Computed values

r2SCAN meta-GGA gives monoclinic Al<sub>2</sub>Ag<sub>4</sub>Sc<sub>3</sub> [C2/m] a B<sub>0</sub> of 87 GPa. r2SCAN meta-GGA predicts that Pb2PtPuO6 [C2/m] has a ΔH<sub>f</sub> of -1.69 eV per atom. r2SCAN meta-GGA gives monoclinic NiFe [C2/m] a ΔH<sub>f</sub> of -0.01 eV per atom. r2SCAN meta-GGA predicts that orthorhombic Rh<sub>2</sub>La<sub>2</sub>Ge<sub>3</sub> [Cmcm] has a nearest-neighbour Ge–Ge distance of 2.54 Å, a closest Rh–Ge contact distance of 2.60 Å, a closest La–Rh contact distance of 3.03 Å and a closest La–Ge contact distance of 3.07 Å. r2SCAN meta-GGA gives monoclinic Sn<sub>3</sub>Ti<sub>4</sub>Sc<sub>2</sub>C<sub>3</sub> [C2/c] a g(E<sub>F</sub>) of 0.35 per eV per atom. r2SCAN meta-GGA gives K5ThF9 [Cmc21] an electron occupation of the 3p subshell per potassium atom of 6.0, a centroid of the occupied K 3p PDOS (E<sub>VBM</sub> = 0) of -9.93 eV, an electron occupation of the 6d subshell per thorium atom of 1.2, a centroid of the occupied Th 6d PDOS (E<sub>VBM</sub> = 0) of -2.35 eV, an electron occupation of the 5f subshell per thorium atom of 0.6 and a centroid of the occupied Th 5f PDOS (E<sub>VBM</sub> = 0) of -1.60 eV. r2SCAN meta-GGA gives rhombohedral Sn<sub>2</sub>Pd<sub>7</sub>Ba<sub>3</sub> [R-3m] a ΔH<sub>f</sub> of -0.62 eV per atom. r2SCAN meta-GGA predicts that orthorhombic Cu<sub>5</sub>Pd<sub>6</sub>Hf [Cmmm] has a closest Pd–Cu contact distance of 2.59 Å and a closest Hf–Pd contact distance of 2.68 Å.